Simulation summary

diamond cubic Si, Sn substitutional next to H in an interstitial position (Sn_Si–H_i), charge 0, spin 1/2, about C3v symmetry, nucleus: Si with 3 Si at 2.34 to 2.35 Å and 1 Sn at 2.55 Å, 2.55 Å from the atom with the most spin, mean of 3 alike by hybrid DFT (HSE06) (remark: this charge is never the stable one; sensitive to the k-mesh) => atomic spin population (Voronoi partitioning) 0.035 electrons, PAW-sphere s spin population of the atom 0.001 electrons, spin-up minus spin-down p occupation in the atom's PAW sphere 0.010 electrons, d contribution to the site's PAW-sphere spin magnetisation 0.002 electrons